crystal; space group; system; functional; result
strontium stannate; Imma; shear strain of +6.75% between the [001] and [100] directions; PBEsol; "lowest ω_opt(Γ) (< 0 if imaginary) 46.13 1/cm; direction-averaged optical dielectric constant 4.495; direction-averaged n(0) 2.120"
Ca-Mg-Ag compound CaMg2Ag2; I4/mmm; -; r2SCAN; ΔEf -0.20 eV atom⁻¹
ZrWCoSi2 (zirconium tungsten cobalt silicide); I-4m2; -; SevenNet-l3i5 (machine-learned potential); "isotropic shear modulus μ (Hill approximation) 26.69 GPa; E_Hill 76.34 GPa; elastic constant C11 194.1 GPa; elastic constant C12 192.0 GPa; elastic constant C13 147.8 GPa; elastic constant C33 277.1 GPa"
Sc2InS (scandium indium sulfide); R3m; -; LDA; mean density of states in a window of roughly ±0.2 eV centred on EF 0.548 states/eV per atom